Compound, Space group, Case, Method, Remark, Result
HfO2, Pca21, "C on O's site next to a vacancy of O, charge +3, spin 1/2, on the O site with 3 Hf at a mean 2.10 Å and the O site with 4 Hf at a mean 2.18 Å, about C1 symmetry, nucleus: C with 1 O at 1.40 Å and 3 Hf at 2.20 to 2.50 Å, part of the defect and with the most spin", DD-PBE0 on HSE06 geometries, the electron may be partly the host's own, isotropic ¹³C hyperfine coupling a 57.1 MHz; axial ¹³C hyperfine coupling b (A∥ = a + 2b) 61.5 MHz; net spin on the atom (in its Voronoi cell) 0.651 electrons
clean GaN(101̄0) surface, -, "ordered monolayer of the phosphonic acid C11H25O4P (R-PO(OH)2 → RPO3H* + H*, R = 11-hydroxyundecyl, H* on a surface anion), 2.43 × 10¹⁴ molecules/cm², 2 per cell", optB88-vdW on rev-vdW-DF2 geometries, "not checked against measurements; protons moved, so the layer isn't quite the equation's product", "reaction energy per molecule (from the uncoated surface and the gas, negative if favourable) -6.43 eV"
Cl atom adsorbed on the Al/Ru-terminated (110) surface of RuAl, -, -, optB88-vdW//rev-vdW-DF2, the same calculation in rev-vdW-DF2 missed its lab check, adsorption energy (negative if bound) -3.64 eV; formation energy (against HCl(g) and H2(g)) -1.44 eV
α-cristobalite SiO2(101) with 4.9 Cl per nm², -, "etch step (*O)3SiCl + H2O(g) → (*O)2SiCl(OH) + *OH (H2O breaking the Si-O back bond), 1.63 nm² cell", HSE06-D3(BJ)//r2SCAN+rVV10, -, "theoretical gap of the thin slab with its surface states (before the step) 7.76 eV; highest occupied level of the slab (before the step, relative to vacuum) -9.28 eV; lowest unoccupied level of the slab (before the step, relative to vacuum) -1.51 eV; theoretical gap of the thin slab with its surface states (with the products adsorbed) 7.56 eV"
theta-alumina, -, "Si_Al-Si_Al associate, charge +1, spin 1/2, on the Al site with 4 O at a mean 1.77 Å and the Al site with 4 O at a mean 1.77 Å, about Cs symmetry, nucleus: Al with 6 O at 1.86 to 2.06 Å, 3.43 Å from the atom with the most spin, mean of 2 alike", HSE, this charge is never the stable one; the isotropic part lacks core polarization, isotropic ²⁷Al hyperfine coupling a 19.5 MHz; axial ²⁷Al hyperfine coupling b (A∥ = a + 2b) 1.33 MHz
clean GaAs(110), -, "surface As atom (bonded to H and 3 Ga; 0.4 Å below the adsorbate-free surface's top heavy atom) beside the adsorbed product of the step H2O → OH* + H* (H2O dissociates at a bond to H), coverage = 0.74/nm2", PBEsol ΔSCF on r2SCAN+rVV10 geometries, "its lab check passed, but had no case like this; its calibration, in a metal, may not carry over; the product may have lower forms", "core-level As 3d5/2 binding energy (from the vacuum level of the adsorbate-free surface, calibrated to one measured line) 46.27 eV"
germanium (Ge), -, "In_Ge-In_Ge associate, net spin moment: 1 μB for charge -1, 0 μB for charge -2", HISS, the pair isn't bound at some charges, mass-weighted displacement ΔQ between the charge states (-1/-2) 2.30 amu^½ Å; largest displacement of an atom between the charge states (-1/-2) 0.08 Å
"CH₂CHCH on SiCl-precovered (8.6 nm⁻²) Ni-terminated δ-Ni₂Si(100), b<a<c", -, simulation cell of 1.05 nm² in the surface plane, RPBE//rev-vdW-DF2, "the same calculation in rev-vdW-DF2 missed its lab check on clean surfaces; the surface itself rearranges; the layer rearranges into a higher form than its reference, and a lower one may exist; the layer has a lower arrangement that the search missed", formation energy (against CH4(g) and H2(g)) 7.88 eV; change in adsorption energy from the clean surface (positive if weaker) 4.03 eV
monoclinic ZrO2, P21/c, "La on Zr's site next to Nb on Zr's site, charge +1, spin 1/2, about C1 symmetry, nucleus: Zr with 7 O at 2.03 to 2.26 Å, 2.26 Å from the atom with the most spin", PBEsol on HSE06 geometries, "a lower, rearranged state exists; the isotropic part lacks core polarization", axial ⁹¹Zr hyperfine coupling b (A∥ = a + 2b) 0.15 MHz
free-standing (101) slab of tetragonal (P42/nmc) Hf₀.₅Zr₀.₅O₂ with 6 cation layers, -, "indexed on a 3.6 × 3.6 × 5.2 Å cell, Hf and Zr in alternate planes, bare, doped with 1 Ce for Hf per 45 Å² cell, dopants in the second cation layer", PBEsol on r2SCAN+rVV10 geometries, not checked against measurements, solution energy (taking up fluorite CeO2 and giving off monoclinic HfO2) 0.248 eV per Ce; change on doping in the vacuum-level step (face near the dopants minus far face) -0.04 eV
diamond (carbon), -, "Cr_C, minimum-energy configuration at every charge state", HSE, -, transition level above valence band (0/-1) 4.11 eV; pressure coefficient of the transition level's height above the valence band (0/-1) 2 meV/GPa; pressure coefficient of the transition level's depth below the conduction band (0/-1) 4 meV/GPa
bare Ir(111) surface, -, "band of the Al-Cl stretch of Cl bonded to Al and Ir (one mode per cell) at the reacting site after the step AlCl3 → AlCl2* + Cl*, lateral cell size 1.0 nm²", rev-vdW-DF2, not checked against measurements; the product may have lower forms, "infrared intensity (per cell, field normal to the surface) 5.9 km/mol"
disilicon dinitride oxide (Si₂N₂O), #36, "F_O-P_Si associate, charge +1, spin 1/2, about C1 symmetry, nucleus: P with 3 N at 1.64 to 1.65 Å, part of the defect and with the most spin", DD-PBE0 on HSE06 geometries, -, net spin on the atom (in its Voronoi cell) 0.540 electrons
the aqueous cleavage of the Si-N bond of Si(NH2)3-NH2 (a cluster model of silicon nitride) by HF, -, "2 further explicit waters, etchant at 1 mol/L, associative path", r2SCAN-D4/SMD//B3LYP-D4, this method missed its lab check, "Gibbs energy of the reactant complex relative to the separated reactants (25 °C) -11.7 kJ/mol; Gibbs energy of the first transition state relative to the separated reactants (Si-F forms, 25 °C) -0.1 kJ/mol; Gibbs energy of the first intermediate relative to the separated reactants (adduct, 25 °C) -54.3 kJ/mol; Gibbs energy of the second intermediate relative to the separated reactants (adduct, 25 °C) -54.0 kJ/mol; Gibbs energy of the second transition state relative to the separated reactants (Si-N breaks, 25 °C) -36.6 kJ/mol; Gibbs energy of the product complex relative to the separated reactants (25 °C) -102.7 kJ/mol"
NH₃(ads) on Ru(101̄5) with an initial EtCp coverage of 1.8 per nm², -, simulation cell of 1.69 nm² in the surface plane, rev-vdW-DF2, this method missed its lab check on clean surfaces, adsorption energy (negative if bound) -0.99 eV
interstitial H near the interface of ZrO₂/SiO₂ on Si(001), -, "0.3 Å into the amorphous SiO2 from interface 4, the lower (001) face of Si against SiO2, bonded to 1 O at charge +1, bonded to 1 Si at charge -1, Fermi level at the VBM of Si, against H2 molecules", HISS, one site in one model; its depth differs with its charge; not checked against measurements, formation energy (charge +1) 0.12 eV; formation energy (charge -1) 1.54 eV
gaseous RuO2F2, -, name: difluorodioxoruthenium, binary-encounter-Bethe (BEB) theory on G0W0 levels//ωB97X-D3(BJ), not checked against measurements, total electron-impact ionization cross section at 12 eV 0.0361 Å²; total electron-impact ionization cross section at 15 eV 0.303 Å²; total electron-impact ionization cross section at 20 eV 1.88 Å²; total electron-impact ionization cross section at 30 eV 4.81 Å²; total electron-impact ionization cross section at 50 eV 7.86 Å²; total electron-impact ionization cross section at 70 eV 9.08 Å²
substitutional Ga at the Σ7 (321)[1̄11] symmetric tilt grain boundary in fcc Al, -, "boundary decorated with one Ga atom per 0.30 nm², elongated along its normal at 0 K with the cross-section held fixed, bicrystal cell of 52 sites, smallest width 4.9 Å, interboundary distance 14 Å, strain computed from the undecorated bicrystal's length", r²SCAN, not fully relaxed, "radius of the largest void, to the nearest nucleus (at 27% strain) 3.2 Å; largest lateral slip between neighbouring atoms (at 27% strain) 2.4 Å"
bare wurtzite ZnO(10-10), -, "ligand transfer O* + PF5 → O-PF4* + F*, which hands F to a top Zn atom (originally bonded to 3 O), 1.34 nm² cell", ωB97M-V//r2SCAN+rVV10, not checked against measurements, adsorption energy before reaction (negative if bound) -2.14 eV; reaction energy (from the separated reactants to the product) -2.04 eV
the reaction AlI3* → AlI2* + I* on Al/Ni-terminated NiAl(110) precovered with 3.0 Me-amd per nm², -, "1.64 nm² cell, Me-amd: N,N'-dimethylacetamidinate", RPBE//rev-vdW-DF2, "any barrier to entering the layer is left out; no saddle, as the path falls straight to the products", energy of the proposed path's top relative to the gas-phase reactant 3.11 eV
diffusion of Ru along the fcc Rh Σ5 (210)[001] symmetric tilt GB, -, -, r²SCAN, this method missed its lab check, migration barrier of the pair of substitutional Ru and a vacancy on Rh sites (along [1-20]) 1.44 eV; migration barrier of the Ru interstitial or interstitialcy (along [001]) 0.93 eV; migration barrier of the Ru interstitial or interstitialcy (along [1-20]) 1.15 eV
amorphous Ga-Zn oxide (Ga:Zn = 1:1), -, "O atom (bonded to 2 Ga and 2 Zn; 3.12 Å from the defect) (the higher in coupling of 2 such) at an O vacancy holding two H (charge 0; as two H on metals; the missing O was bonded to 2 Ga and 1 Zn; nearest metals Ga at 1.8 Å, Ga at 1.9 Å, Zn at 2.4 Å, Zn at 2.6 Å and Ga at 3.4 Å)", LAK on r2SCAN geometries, such values missed their lab check; a learned potential made the glass; includes a lasting rearrangement of the glass, quadrupole coupling C_Q of ¹⁷O 3.31 MHz
reaction iPr-amd* → CH3CH(CH3)NCCH3* + CH3CH(CH3)N* on Al-terminated Ni2Al3(10-11), -, "iPr-amd: N,N'-diisopropylacetamidinate", optB88-vdW//rev-vdW-DF2, not checked against measurements, reaction energy (each species adsorbed separately) -0.95 eV
Bi3 Sb1 Te6, #166, "Siᵢ, alloy with ordered site occupancies", HSE, "a lower state may be missing; spin-orbit coupling matters here, and is left out; this method missed its lab check", transition level above valence band (+4/+2) 0.40 eV; transition level below conduction band (+4/+2) 0.32 eV